Calculated properties

* NbO2 (I41/a): r²SCAN+rVV10//rev-vdW-DF2 (remark: not checked against measurements) harmonic free energy of formation at 200 °C (from solid Nb and O2 gas at 1 bar) -2.527 eV/atom, harmonic free energy of formation at 300 °C (from solid Nb and O2 gas at 1 bar) -2.464 eV/atom, harmonic free energy of formation at 400 °C (from solid Nb and O2 gas at 1 bar) -2.402 eV/atom
* disilicon dinitride oxide (Cmc2₁), chromium at an interstitial site: DD-RSH-CAM (remark: a lower state may be missing; less sure for a partly filled d or f shell; the host's gap may be too wide; this method missed its lab check) transition level above valence band (+2/+1) 3.27 eV, transition level below conduction band (+2/+1) 4.84 eV, transition level above valence band (+1/-1) 6.48 eV, transition level below conduction band (+1/-1) 1.63 eV, transition level above valence band (-1/-3) 7.75 eV, transition level below conduction band (-1/-3) 0.36 eV
* gaseous InCl2I, name: dichloroiodoindium: binary-encounter-Bethe (BEB) theory on Hartree-Fock orbitals with an ωB97M-V threshold (remark: not checked against measurements) total electron-impact ionization cross section at 100 eV 13.6 Å², total electron-impact ionization cross section at 200 eV 10.6 Å², total electron-impact ionization cross section at 500 eV 6.18 Å², total electron-impact ionization cross section at 1000 eV 3.75 Å²
* a-InZnO (In:Zn = 1:5), O vacancy (charge +1; the missing O was bonded to 2 In and 2 Zn; nearest metals In at 2.0 Å, Zn at 2.1 Å, In at 2.5 Å, Zn at 2.6 Å and Zn at 3.4 Å): DFT-r2SCAN (remark: not checked against measurements; a learned potential made the glass; it may ionize in a larger cell; this form is never the stable one in HSE06) standard deviation of the whole ESR pattern from In, Ga and H hyperfine splittings 391.9 mT, standard deviation of the whole ESR pattern from In, Ga and H hyperfine splittings (without the nucleus that adds most) 17.7 mT, participation ratio of the spin (as a share of a cell of about 150 atoms) 0.057
* SiCl* dissociation to Cl* and Si* on the Si-terminated (112) surface of tetragonal WSi₂: rev-vdW-DF2 (remark: this method missed its lab check) activation barrier from the adsorbed reactant 0.32 eV
* (Ca, Ti)-codoped w-GaN with Ca on 25% and Ti on 25% of cation sites, zero external stress, random alloy modelled by one Ga₂₄Ca₁₂Ti₁₂N₄₈ SQS: HSE06 on r²SCAN+rVV10 geometries (remark: this method missed its lab check) calculated band gap (counting any defect levels) 2.66 eV
* InGaZnO₄ in a low-density amorphous state at 5.53 g/cm³, In atom (neighbours O at 2.08, 2.13, 2.13, 2.22 and 2.39 Å; nearest metal Zn at 3.13 Å; 2.81 Å from the defect) at an O vacancy holding one H (charge 0; as H on metal; the missing O was bonded to 3 In and 1 Ga; nearest metals In at 1.9 Å, Zn at 2.1 Å, In at 2.3 Å, Ga at 3.0 Å and Ga at 3.5 Å): LAK on r²SCAN geometries (remark: a learned potential made the glass; this form is never the stable one in HSE06) net s spin on the atom (in its PAW sphere) 0.010 electrons, net p spin on the atom (in its PAW sphere) 0.006 electrons, net d spin on the atom (in its PAW sphere) 0.001 electrons
* a-Al₂O₃ (7.2 OH/nm²), reaction O-[C4H12NSi]* + Hf(NMe2)4 → O-Hf(NMe2)3* + [C4H12NSi]NMe2 (Hf(NMe2)4 = tetrakis(dimethylamido)hafnium) at a full inhibitor layer of bis(dimethylamino)dimethylsilane (bound by SiMe2(NMe2)2 + H* → SiC4H12N* + C2H7N; 1.8 per nm²), surface cell area 1.11 nm²: HSE06-D3(BJ)//r²SCAN+rVV10 (remark: not checked against measurements; one patch of a glass that a learned potential made; the slab has a lower form) reaction energy (from the separated reactants to the adsorbed products) 0.78 eV, reaction energy (from the separated reactants to the separated products) -0.40 eV
* beta-Si3N4 (P63/m), C on Si's site, charge -1, spin 1/2, about C1 symmetry, nucleus: Si with 4 N at 1.72 to 1.79 Å, 3.0 Å from the atom with the most spin: r²SCAN on HSE06 geometries (remark: this charge is never the stable one) net spin on the atom (in its Voronoi cell) 0.025 electrons
* gaseous FeF(CO)4, name: tetracarbonylfluoroiron: ωB97M-V//ωB97X-D3(BJ) (remark: a ground state's spin is unsure) change in the cation's energy on relaxing from the neutral's geometry -0.59 eV
* gaseous WHF4⁺, singlet, cation of: tetrafluorohydridotungsten: ωB97X-D3(BJ) zero-point energy 0.511 eV, lowest harmonic wavenumber 151 cm-1, highest harmonic wavenumber 2181 cm-1
* wurtzite gallium nitride (P6₃mc), lithium substitutional on gallium, lowest-energy configuration for each charge state: DFT-HSE06 (remark: not checked against measurements) lowest principal value of the elastic dipole (positive if it expands the crystal) (charge -2, Fermi level at the valence band top) 0.9 eV, middle principal value of the elastic dipole (positive if it expands the crystal) (charge -2, Fermi level at the valence band top) 0.9 eV, highest principal value of the elastic dipole (positive if it expands the crystal) (charge -2, Fermi level at the valence band top) 4.4 eV
* Ir(CH2CHCH2)3 adsorbed on Ir(111): detailed balance with unit sticking on rev-vdW-DF2 (remark: this method missed its lab check on binding energies) log10 of the desorption rate constant in s⁻¹ (200 °C) 3.4, log10 of the desorption rate constant in s⁻¹ (300 °C) 5.9, log10 of the desorption rate constant in s⁻¹ (400 °C) 7.7
* SiI₂(CH₃)₂* → SiI(CH₃)₂* + I* on Cu(111): rev-vdW-DF2 Si-I distance in the transition state (breaking bond) 2.65 Å, magnitude of the transition state's imaginary frequency (rigid slab) 98 cm-1, net Bader charge on the adsorbate in the transition state -0.02 e, zero-point correction to the forward barrier -0.03 eV
* Si on Ga's site with added H near the interface of amorphous SiO₂ on amorphous InGaZnO₄ (model 2), 4.2 Å into the a-InGaZnO₄ from interface 1: DFT-r2SCAN (remark: one site in one model; not checked against measurements) binding energy (positive if bound) relative to interstitial H 5.0 Å into the amorphous InGaZnO4 (Fermi level at the VBM of amorphous InGaZnO4) -0.24 eV, binding energy (positive if bound) relative to interstitial H 5.0 Å into the amorphous InGaZnO4 (Fermi level at mid-gap of amorphous InGaZnO4) -0.24 eV, binding energy (positive if bound) relative to interstitial H 5.0 Å into the amorphous InGaZnO4 (Fermi level at the CBM of amorphous InGaZnO4) -0.24 eV
* S⁻ formation from gas-phase RuS by electron attachment with loss of atomic Ru: PBE0-D3(BJ)//ωB97X-D3(BJ) (remark: not checked against measurements; an atom's spin-orbit lowering may be too small) thermochemical threshold energy at 0 K 1.94 eV